Simulation summary

HSE06+D3(BJ) gives an S vacancy near the interface of amorphous SiO2 on monolayer MoS2 (1.5 Å into the monolayer MoS2 from interface 1, at a site bonded to 3 Mo) (remark: one site in one model; one charge is only metastable; this method missed its lab check) a vertical level above valence band of monolayer MoS2 (charge +1 to 0) of 0.16 eV, a relaxation energy after the vertical transition (charge +1 to 0) of 0.22 eV and a mass-weighted displacement ΔQ between the charge states (+1/0) of 2.4 amu^½ Å.